Computed values

formula, space group, method, result, experiment
InBiTl2Se4, R-3m, r²SCAN, cell volume per atom 28.7 Å^3/atom, -
SnS, Pnma, HSEsol, E_form -0.47 eV per atom, "formation enthalpy -100 kJ/mol, or -0.518 eV/atom (298 K)"